Computed values

## EuNbO4 [I41/amd]
DFT (r2SCAN) results
mass per unit volume: 5.63 g/cm3
decomposition energy (negative if stable): 128 meV per atom
cohesive energy per atom: 6.36 eV/atom